Computed values

clean GaAs(110) surface, etch step *AsH2 + *AsH → *As + AsH3(g) (AsH3 forming from AsH2 and a neighbouring AsH; once the site has reacted with 3 HBr), 1.35 nm² supercell by r2SCAN+rVV10 -> As-H distance at the transition state (a bond that the reaction forms) 1.76 Å, arsenic–hydrogen separation in the transition state for the bond that breaks 1.85 angstrom, arsenic–gallium separation in the transition state for the bond that breaks 2.47 angstrom, lower bound on the magnitude of the TS imaginary frequency 565 cm⁻¹